Calculated properties

Calculations on CaInRh (space group No. 189) with r2SCAN yield an absorption cross section per unit volume of a small sphere in water from 400 to 700 nm of 20 μm²/μm³ and an absorption cross section per unit volume of a small sphere in water from 700 to 1350 nm of 4.9 μm²/μm³.
Calculations on RhRuScSi2 (space group No. 119) with r2SCAN yield an absorption cross section per unit volume of a small sphere in water from 400 to 700 nm of 17 μm²/μm³ and an absorption cross section per unit volume of a small sphere in water from 700 to 1350 nm of 6.5 μm²/μm³.
With r2SCAN, we obtain for CoRu2V (space group No. 123) an absorption cross section per unit volume of a small sphere in water from 400 to 700 nm of 6.8 μm²/μm³ and an absorption cross section per unit volume of a small sphere in water from 700 to 1350 nm of 2.4 μm²/μm³.
With r2SCAN, we obtain for YScFe4 (space group F-43m) an absorption cross section per unit volume of a small sphere in water from 400 to 700 nm of 15 μm²/μm³ and an absorption cross section per unit volume of a small sphere in water from 700 to 1350 nm of 4.6 μm²/μm³.
With r2SCAN, we obtain for AuLa2O2 (space group No. 139) an absorption cross section per unit volume of a small sphere in water from 400 to 700 nm of 6.0 μm²/μm³ and an absorption cross section per unit volume of a small sphere in water from 700 to 1350 nm of 21 μm²/μm³.
Calculations on TiFe6Ga (space group Cmmm) with r2SCAN yield an absorption cross section per unit volume of a small sphere in water from 400 to 700 nm of 13 μm²/μm³ and an absorption cross section per unit volume of a small sphere in water from 700 to 1350 nm of 5.3 μm²/μm³.
Calculations on AsAu3Sn4 (space group No. 65) with r2SCAN yield an absorption cross section per unit volume of a small sphere in water from 400 to 700 nm of 6.6 μm²/μm³ and an absorption cross section per unit volume of a small sphere in water from 700 to 1350 nm of 1.5 μm²/μm³.
With r2SCAN, we obtain for BCaPd2Rh (space group No. 123) an absorption cross section per unit volume of a small sphere in water from 400 to 700 nm of 17 μm²/μm³ and an absorption cross section per unit volume of a small sphere in water from 700 to 1350 nm of 3.5 μm²/μm³.